HSE06 gives Ca2Pd (I4/mmm) (remark: doubtful: it includes the strain energy of another functional's geometry) a ΔH$_f$ of -0.5 eV per atom.